Simulation summary

HSE06 gives a pair made of a substitutional arsenic impurity and a substitutional platinum impurity (As_Si–Pt_Si) in silicon (Si) (charge -1, spin 1, about C3v symmetry, nucleus: Si with 1 Pt at 2.31 Å and 3 Si at 2.33 to 2.36 Å, 2.31 Å from the atom with the most spin, mean of 3 alike) (remark: the ground state is unsure; sensitive to the k-mesh; rough, as it's sensitive to the k-mesh; the isotropic part lacks core polarization) a smallest-magnitude principal value of the ²⁹Si hyperfine tensor of -53.1 MHz, an intermediate-magnitude principal value of the ²⁹Si hyperfine tensor of -53.9 MHz and a largest-magnitude principal value of the ²⁹Si hyperfine tensor of -82.8 MHz.